Computed values

Ti2Ru3PtAl2 in P4/mmm | DFT-r2SCAN | D_calc: 9.550 g/cm^3 | mean nearest-neighbor separation: 2.617 Å | a-axis lattice constant: 3.058 Å | unit cell dimension c: 12.04 Å | Pt-site bond length averaged over the 8 nearest neighbours: 2.665 Å
WNbS2Se2 in R3m | r2SCAN+rVV10 | D_calc: 6.902 g/cm^3 | mean nearest-neighbor separation: 2.482 Å | a-axis lattice constant: 3.318 Å | unit cell dimension c: 37.77 Å | Nb-site bond length averaged over the 6 nearest neighbours: 2.519 Å
scandium gallium nitride (ScGa5N6) in #156 | DFT-r2SCAN | D_calc: 5.569 g/cm^3 | mean nearest-neighbor separation: 1.961 Å | a-axis lattice constant: 3.231 Å | unit cell dimension c: 15.76 Å | Ga-site bond length averaged over the 4 nearest neighbours: 1.962 Å
lead mercury telluride (Pb3HgTe4) in #12 | DFT-r2SCAN | D_calc: 8.289 g/cm^3 | mean nearest-neighbor separation: 3.143 Å | a-axis lattice constant: 15.04 Å | unit-cell parameter b: 4.528 Å | unit cell dimension c: 7.921 Å | lattice parameter β (conventional cell): 98.31 degrees
Ba1 Cd1 Mo1 O6 Sr1 in #216 | DFT-r2SCAN | D_calc: 6.189 g/cm^3 | mean nearest-neighbor separation: 2.147 Å | a-axis lattice constant: 8.282 Å | Cd-site bond length averaged over the 6 nearest neighbours: 2.231 Å
YAlGe in P-62m | DFT-r2SCAN | D_calc: 5.138 g/cm^3 | mean nearest-neighbor separation: 2.726 Å | a-axis lattice constant: 7.108 Å | unit cell dimension c: 4.178 Å | Y-site bond length averaged over the 11 nearest neighbours: 3.117 Å
magnesium zinc sulfide (MgZn3S4) in #38 | DFT-r2SCAN | D_calc: 3.396 g/cm^3 | mean nearest-neighbor separation: 2.334 Å | a-axis lattice constant: 3.885 Å | unit-cell parameter b: 9.319 Å | unit cell dimension c: 9.419 Å | S-site bond length averaged over the 4 nearest neighbours: 2.367 Å
Ta-Mo-Pt compound TaMoPt4 in #47 | DFT-r2SCAN | D_calc: 18.94 g/cm^3 | mean nearest-neighbor separation: 2.760 Å | a-axis lattice constant: 2.791 Å | unit-cell parameter b: 3.950 Å | unit cell dimension c: 8.409 Å | Ta-site bond length averaged over the 12 nearest neighbours: 2.800 Å
Ta-Ti compound Ta3Ti5 in #123 | DFT-r2SCAN | D_calc: 9.306 g/cm^3 | mean nearest-neighbor separation: 2.820 Å | a-axis lattice constant: 3.400 Å | unit cell dimension c: 12.07 Å | Ti-site bond length averaged over the 8 nearest neighbours: 2.847 Å
Ti-Al compound TiAl2 in #180 | DFT-r2SCAN | D_calc: 3.387 g/cm^3 | mean nearest-neighbor separation: 2.709 Å | a-axis lattice constant: 4.976 Å | unit cell dimension c: 6.985 Å | Al-site bond length averaged over the 10 nearest neighbours: 2.826 Å [experiment: TiAl2 (I41/amd): density = 3.512 g/cm³ (X-ray density)]
Na2CdGeTe2Se2 in C2 | DFT-r2SCAN | D_calc: 4.694 g/cm^3 | mean nearest-neighbor separation: 2.612 Å | a-axis lattice constant: 13.95 Å | unit-cell parameter b: 5.138 Å | unit cell dimension c: 6.542 Å | lattice parameter β (conventional cell): 103.5 degrees
Pd-Cu-In compound PdCuIn2 in #225 | DFT-r2SCAN | D_calc: 9.714 g/cm^3 | mean nearest-neighbor separation: 2.810 Å | a-axis lattice constant: 6.489 Å | Cu-site bond length averaged over the 8 nearest neighbours: 2.810 Å
Ti-Pd-Ag compound Ti6PdAg in #200 | DFT-r2SCAN | D_calc: 6.342 g/cm^3 | mean nearest-neighbor separation: 2.587 Å | a-axis lattice constant: 5.083 Å | Ag-site bond length averaged over the 12 nearest neighbours: 2.850 Å
Nb-Cu compound NbCu2 in #71 | DFT-PBEsol | D_calc: 9.028 g/cm^3 | mean nearest-neighbor separation: 2.601 Å | a-axis lattice constant: 2.607 Å | unit-cell parameter b: 3.940 Å | unit cell dimension c: 7.878 Å | Cu-site bond length averaged over the 12 nearest neighbours: 2.672 Å
Al3 Ga1 N2 P2 in #139 | DFT-r2SCAN | D_calc: 3.942 g/cm^3 | mean nearest-neighbor separation: 2.295 Å | a-axis lattice constant: 4.639 Å | unit cell dimension c: 9.420 Å | average distance between Ga and its 6 nearest neighbours: 2.365 Å | average distance between Al and its 6 nearest neighbours: 2.321 Å
Cu2 Mg1 Se4 Si1 in #121 | DFT-r2SCAN | D_calc: 4.689 g/cm^3 | mean nearest-neighbor separation: 2.366 Å | a-axis lattice constant: 5.681 Å | unit cell dimension c: 10.87 Å | Mg-site bond length averaged over the 4 nearest neighbours: 2.591 Å [experiment: Cu2 Mg1 Se4 Si1 (phase not stated): density = 4.676 g/cm³ (single crystal, orthorhombic, calculated from X-ray cell)]